DFT results

At the DFT (r2SCAN) level, Ni2FeSi (P4/mmm) shows a Bader volume averaged over Ni sites of 10.8 Å³, a Bader volume averaged over Fe sites of 10.0 Å³ and a Bader volume averaged over Si sites of 11.6 Å³. At the DFT (r2SCAN) level, BaWN3 (P1) shows a Bader volume averaged over Ba sites of 22.9 Å³, a Bader volume averaged over W sites of 11.8 Å³ and a Bader volume averaged over N sites of 14.4 Å³. According to r2SCAN+rVV10, Cs2CdHfS4 (Fddd) has a Bader volume averaged over Cs sites of 40.1 Å³, a Bader volume averaged over Cd sites of 20.6 Å³, a Bader volume averaged over Hf sites of 14.4 Å³ and a Bader volume averaged over S sites of 37.6 Å³. According to r2SCAN+rVV10, PbGaBrCl2 (P21/m) has a Bader volume averaged over Pb sites of 24.0 Å³, a Bader volume averaged over Ga sites of 30.3 Å³, a Bader volume averaged over Br sites of 38.5 Å³ and a Bader volume averaged over Cl sites of 30.5 Å³. At the DFT (r2SCAN) level, Mg6Pd10Cu (P-31m) shows a Bader volume averaged over Mg sites of 5.3 Å³, a Bader volume averaged over Pd sites of 21.7 Å³ and a Bader volume averaged over Cu sites of 14.4 Å³. At the DFT (r2SCAN) level, ordered SrMg0.5Zn0.5Cu3 (C2/m) shows a Bader volume averaged over Sr sites of 21.0 Å³, a Bader volume averaged over Mg sites of 9.4 Å³, a Bader volume averaged over Cu sites of 21.1 Å³ and a Bader volume averaged over Zn sites of 20.0 Å³. According to DFT (r2SCAN), Zr4ZnAlC2 (P-6m2) has a Bader volume averaged over Zr sites of 14.5 Å³, a Bader volume averaged over Zn sites of 24.8 Å³, a Bader volume averaged over Al sites of 26.0 Å³ and a Bader volume averaged over C sites of 14.5 Å³. According to r2SCAN+rVV10, Rb2PaAt6 (Fm-3m) has a Bader volume averaged over Rb sites of 34.8 Å³, a Bader volume averaged over Pa sites of 23.1 Å³ and a Bader volume averaged over At sites of 58.0 Å³.